{"formula": "Y3Sc2InN6", "sg": "Cm", "case": "La substituting for Y (site 2 of 3), 1 in 6", "xc": "DFT-r2SCAN", "a [Å]": 17.37, "b lattice parameter [Å]": 3.374, "unit-cell parameter c [Å]": 5.889, "mean dopant–neighbour distance over the 6 closest atoms [Å]": 2.475, "relative change in volume per atom [%]": 2.594}
{"formula": "SnGe4Si", "sg": "I-4m2", "xc": "DFT-HSE06", "a [Å]": 4.089, "unit-cell parameter c [Å]": 17.38, "density [g/cm3]": 4.998, "mean nearest-neighbour distance [Å]": 2.482, "smallest separation between two non-hydrogen atoms [Å]": 2.445}
{"formula": "Ta3Si5C8", "sg": "Pm", "case": "In_Si (site 3 of 5), 1 in every 10 substituted", "xc": "DFT-r2SCAN", "a [Å]": 5.708, "b lattice parameter [Å]": 3.216, "unit-cell parameter c [Å]": 10.62, "mean dopant–neighbour distance over the 4 closest atoms [Å]": 2.202, "relative change in volume per atom [%]": 2.930}
{"formula": "AsS", "sg": "P2_12_12_1", "case": "P_S (site 1 of 2), 1 in every 16 substituted", "xc": "r2SCAN+D3(BJ)", "a [Å]": 5.507, "b lattice parameter [Å]": 8.387, "unit-cell parameter c [Å]": 9.571, "mean dopant–neighbour distance over the 2 closest atoms [Å]": 2.316, "relative change in volume per atom [%]": -0.356}
{"formula": "NiPt4Fe4", "sg": "I4/mmm", "xc": "DFT-PBEsol", "a [Å]": 8.065, "unit-cell parameter c [Å]": 3.636, "density [g/cm3]": 14.92, "mean nearest-neighbour distance [Å]": 2.608, "shortest nearest-neighbor distance [Å]": 2.594}
{"formula": "Pt3Ti5", "sg": "P-4m2", "case": "Au_Pt (12-fold site), 1 in every 12 substituted", "xc": "DFT-r2SCAN", "a [Å]": 4.969, "unit-cell parameter c [Å]": 5.072, "mean dopant–neighbour distance over the 12 closest atoms [Å]": 2.829, "relative change in volume per atom [%]": 0.479}
{"formula": "BiGaPt5", "sg": "P4/mmm", "case": "Pb_Bi, 1 in every 4 substituted", "xc": "DFT-r2SCAN", "a [Å]": 3.963, "unit-cell parameter c [Å]": 7.761, "mean dopant–neighbour distance over the 8 closest atoms [Å]": 2.806, "relative change in volume per atom [%]": -0.233}
{"formula": "fergusonite LaNbO4", "sg": "C2/c", "case": "Ga substituting for Nb, 1 in 4", "xc": "DFT-r2SCAN", "a [Å]": 7.801, "b lattice parameter [Å]": 11.57, "unit-cell parameter c [Å]": 5.503, "mean dopant–neighbour distance over the 4 closest atoms [Å]": 1.865, "relative change in volume per atom [%]": 0.042}
{"formula": "SnSi7Ge8", "sg": "C2", "case": "P_Ge (site 2 of 4), 1 in every 24 substituted", "xc": "DFT-r2SCAN", "a [Å]": 7.919, "b lattice parameter [Å]": 11.23, "unit-cell parameter c [Å]": 7.917, "mean dopant–neighbour distance over the 4 closest atoms [Å]": 2.388, "relative change in volume per atom [%]": -0.506}
{"formula": "Al4P3As", "sg": "P-4m2", "case": "Ga_Al (next to 4 P), 1 in every 16 substituted", "xc": "DFT-r2SCAN", "a [Å]": 3.909, "unit-cell parameter c [Å]": 11.04, "mean dopant–neighbour distance over the 4 closest atoms [Å]": 2.379, "relative change in volume per atom [%]": -0.073}
{"formula": "PdTe2O5", "sg": "C2/c", "xc": "DFT-HSE06", "a [Å]": 12.49, "b lattice parameter [Å]": 5.535, "unit-cell parameter c [Å]": 7.703}
{"formula": "Al2GaSc3N6", "sg": "Cm", "case": "O_N (next to 3 Al and 1 Sc), doped with 5.56% oxygen", "xc": "DFT-r2SCAN", "a [Å]": 11.29, "b lattice parameter [Å]": 3.361, "unit-cell parameter c [Å]": 7.697, "mean dopant–neighbour distance over the 4 closest atoms [Å]": 2.051, "relative change in volume per atom [%]": -0.596}
{"formula": "fcc Ir", "xc": "DFT-PBEsol", "a [Å]": 3.830, "measured": "a = 3.84 Å (fcc, 298 K)"}
{"formula": "Ca2Ni3GaSi4", "sg": "P-4m2", "case": "Sc substituting for Ca, 1 in 8", "xc": "DFT-r2SCAN", "a [Å]": 3.935, "unit-cell parameter c [Å]": 9.901, "mean dopant–neighbour distance over the 16 closest atoms [Å]": 3.051, "relative change in volume per atom [%]": -1.177}
{"formula": "AlPt2", "sg": "Pnma", "case": "Pd_Pt (site 2 of 2), doped with 6.25% palladium", "xc": "DFT-r2SCAN", "a [Å]": 5.415, "b lattice parameter [Å]": 4.078, "unit-cell parameter c [Å]": 7.920, "mean dopant–neighbour distance over the 13 closest atoms [Å]": 2.797, "relative change in volume per atom [%]": -0.116}
{"formula": "Pt2IrB2", "sg": "C2/m", "xc": "DFT-r2SCAN", "a [Å]": 12.51, "b lattice parameter [Å]": 3.569, "unit-cell parameter c [Å]": 5.611, "density [g/cm3]": 16.42, "mean nearest-neighbour distance [Å]": 2.085, "angle between the a and c axes of the conventional cell [deg]": 102.7}